We ran r2SCAN on ZrNb₂Bi intermetallic [P4/nmm] and found that its E_f is -0.08 eV per atom.

When the lithium thallium bismuth oxide Li₄TlBiO₆ [P2/c] is calculated with r2SCAN, the computed minimum vertical gap between the valence and conduction bands is 0.65 eV.

We ran DD-r²SCANH with spin-orbit coupling on HgIn₂GaSnP₅ [C2] and found that its computed bandgap is 1.23 eV.

When Li15MnO7N [Pm] is calculated with r²SCAN, with HSE06's ε∞, the ε(0) is 17.3.

When LiBi3SiO7 [P63] is calculated with HSE06, the computed bandgap is 4.27 eV.

We ran r2SCAN on the (10-10) surface of Zr2VAl3 [P63/mmc] and found that its γ_surf is 1.78 J m-2.

When the rubidium palladium selenide Rb₂Pd₃Se₄ [Fmmm] is calculated with r2SCAN, the G-modulus is 9 GPa and the Young's modulus is 24 GPa.

We ran the study of doping limits (r²SCAN, against HSE06's band edges) on BaCaSmAgO₅ [Pmc2₁] and found that its p-type Fermi-level pinning energy above the valence-band maximum is 1.01 eV.

We ran r²SCAN+rVV10 on a H interstitial defect in BeAl₂GeAs₄ [I4̄] and found that its E_bind (single H interstitial) is -1.66 eV, its ΔV on adding one H atom is 11.1 Å^3 and its H-induced change in net cell magnetic moment (one atom added) is 0.00 μ_B.

We ran r²SCAN+U on K16CoMo7O32 [Pm] and found that its surface V_O formation energy is 0.06 eV.

When La₇PmBi₇IO₃₂ [P1] is calculated with HSE06 (remark: 4f levels left out), the computed bandgap is 1.45 eV.

We ran r2SCAN on Zr₅C₂Te₃ [P6̄m2] (no spin) and found that its computed bandgap is 0.00 eV.

When the (001) face of hafnium tantalum silicide HfTaSi [Pnma] is calculated with r2SCAN, the vacuum work function is 4.06 eV.

We ran r2SCAN on Ba₂LuHfHO₅ [Pmc2₁] and found that its cell volume per atom is 15.2 Å³/atom.

When the (010) face of scandium indium oxide Sc₂InO [Cmcm] is calculated with r²SCAN+rVV10, the γ_surf is 1.19 J m-2.

When BaIrSi [Cmce] is calculated with PBEsol, the magnetization M is 0.00 μB per atom.

We ran r2SCAN on LaCo₂Al₉ intermetallic [P6/mmm] and found that its E_f is -0.42 eV per atom.

We ran r²SCAN+U on Ca₈Ni₁₅SiO₂₄(O₂)₇(OH) [Pm] and found that its bulk modulus B0 is 86 GPa.

We ran HSE06 on the lanthanum aluminum vanadium oxide La₂AlVO₆ [C2/m] and found that its computed bandgap is 2.79 eV.

We ran r2SCAN on the (100) surface of Al2CO [Pna21] (remark: on (100), with the saddle 1.48 eV below the gas) and found that its activation barrier Ea for dissociative adsorption of NH₃(g) calculated with the r2SCAN functional is 0.00 eV.

When the barium calcium hydride Ba₂CaH₆ [P3̄m1] is calculated with r²SCAN+rVV10, the cell volume per atom is 15.9 Å³/atom.

We ran r2SCAN on the manganese aluminum silicide Mn₂Al₃Si₂ [Cm] and found that its density is 4.45 g/cm^3, its decomposition energy ΔEd (compound minus competing phases) is 130 meV/atom, its atomisation energy per atom is 3.94 eV per atom and its total DOS at the Fermi energy is 0.28 per eV per atom.

When the lanthanum tantalum molybdenum carbide LaTa₆Mo₂C₈ [P1̄] is calculated with r2SCAN, the density is 10.25 g/cm^3, the decomposition energy ΔEd (compound minus competing phases) is 275 meV/atom, the atomisation energy per atom is 7.57 eV per atom and the total DOS at the Fermi energy is 0.37 per eV per atom.

When the (111) face of NiCuZn₂ intermetallic [P4/mmm] (no spin) is calculated with r2SCAN, the vacuum work function is 4.83 eV.

We ran r2SCAN on the scandium zirconium molybdenum nitride Sc₂ZrMoN₄ [P2/c] and found that its E_f is -1.71 eV per atom.

When the (101̄) face of ordered Ga₀.₅Al₁.₅Te₃ [P1] is calculated with r²SCAN+rVV10, the γ_surf is 0.48 J m-2.

When the strontium iridium oxide SrIr₃O₆ [C2/m] is calculated with r2SCAN, the E_f is -1.22 eV per atom.

When CuMg4O5 [C2/m] is calculated with r²SCAN+U, the E_f is -2.58 eV per atom.

We ran r2SCAN on the (010) surface of MgZnGaSbN4 [Pc] and found that its γ_surf is 1.19 J m-2.

When Cu₂₃ZnAs₇PoS₃₂ [Cm] is calculated with r²SCANh, the E_f is -0.31 eV per atom.

We ran r2SCAN on Pt₃CuAg₂ intermetallic [R3̄m] and found that its magnetization M is 0.00 μB per atom.

When the gadolinium gallium tantalum oxide Gd₂GaTaO₇ [Imma] is calculated with r2SCAN, the density is 8.29 g/cm^3, the decomposition energy ΔEd (compound minus competing phases) is 51 meV/atom and the atomisation energy per atom is 6.74 eV per atom.